DFT results

compound, space group, method, result
orthorhombic Ag₄Ba₃Ge₄, Immm, r²SCAN, ρλ along the worst axis 30.6 ×10⁻¹⁶ Ω m²
monoclinic CrY₂LiO₆, P2₁/c, r2SCAN+U, N_V (300 K) 2.4e+20 cm⁻³; splitting between the top valence band and the next same-spin band 0.00 eV; magnitude of the VBM offset between spin channels 0.53 eV
monoclinic VCrF₅, C2/c, r2SCAN+U shifted to the HSE06 gap, calculated energy difference ΔE (absorption onset minus band gap) 0.00 eV; optical absorption edge at 10 μm⁻¹ (direct transitions only) 3.52 eV; direct contribution to the absorption coefficient at 589 nm 0.00 per μm; maximum theoretical PV efficiency for a 0.5-micrometer-thick absorber (direct absorption only) 12.3 %
trigonal Rh₂CaP₂, P3₂21, r²SCAN, energy separation ΔE to the next valence band 0.00 eV
rhombohedral SnCaF₆, R3̄, r²SCAN, modulus of rigidity (G) 13.2 GPa; E 24.1 GPa; Poisson's ratio -0.09; volumetric mass density 3.31 g/cm³; bulk modulus of elasticity 3.9 GPa; A^U 8.9
Hf3Bi2Te2, C2/m, r2SCAN+rVV10, 5d-projected local density of states at the Fermi level per eV per hafnium atom 1.07; 6s-projected local density of states at the Fermi level per eV per bismuth atom 0.019; 6p-projected local density of states at the Fermi level per eV per bismuth atom 0.26; 5s-projected local density of states at the Fermi level per eV per tellurium atom 0.007; 5p-projected local density of states at the Fermi level per eV per tellurium atom 0.17
tetragonal Ga₃Ni₄Ba₂Ge, P4̄m2, r²SCAN, d_NN(Ni–Ga) 2.37 angstrom; d_NN(Ni–Ge) 2.39 angstrom; d_NN(Ba–Ni) 3.44 angstrom
monoclinic Zn₂PtCa₂, C2/c, r²SCAN, main component V_zz of the EFG tensor at Ca 1.00 ×10²¹ V/m²; asymmetry parameter of the electric field gradient at Ca 0.70; magnitude of the Ca quadrupole coupling constant 0.982 MHz; highest ν_NQR(Ca) 0.200 MHz; main component V_zz of the EFG tensor at Zn 7.61 ×10²¹ V/m²; asymmetry parameter of the electric field gradient at Zn 0.49
orthorhombic strontium metaplumbate, Pnma, r²SCAN, band-gap shift per unit pressure 24.4 meV/GPa; calculated change in band gap per unit volumetric strain -3.02 eV; calculated derivative of the smallest direct gap with respect to ln V -3.02 eV; bulk modulus of elasticity 124 GPa
monoclinic Al₃Mn₄Y₂C₃, C2/c, r²SCAN, ρλ along the worst axis 33.4 ×10⁻¹⁶ Ω m²
orthorhombic Bi₅O₇I, Ibca, r2SCAN+rVV10 shifted to the HSE06 gap, long-wavelength refractive index 2.34; clamped-ion dielectric permittivity ε(∞) 5.46; refractive index at 589 nm 2.44; birefringence Δn at long wavelengths 0.043; birefringence Δn at 589 nm 0.056; ν_d 17
orthorhombic YbTlI₃, Cmcm, r2SCAN+rVV10, Bader partial charge averaged over Tl sites 0.62 e; Bader partial charge averaged over Yb sites 1.49 e; Bader partial charge averaged over I sites -0.70 e
orthorhombic Au₂Rh₂Ca₇, Imm2, r²SCAN, mean atomic volume 26.5 Å3/atom
monoclinic Ti₃FeBi₅O₁₅, Cm, r2SCAN+U shifted to the HSE06 gap, long-wavelength refractive index 2.34; clamped-ion dielectric permittivity ε(∞) 5.48; refractive index at 589 nm 2.43; birefringence Δn at long wavelengths 0.051; birefringence Δn at 589 nm 0.064; ν_d 22
tetragonal PtCo₂Sc₃, P4/mmm, r²SCAN, mean imaginary dielectric constant ε₂ due to interband transitions at wavelengths of 800 to 2500 nm 18
orthorhombic Mo₆Nb₅Sc, Immm, r²SCAN, width of the hyperbolic region 0.00 eV; mean imaginary dielectric constant ε₂ due to interband transitions at wavelengths of 800 to 2500 nm 55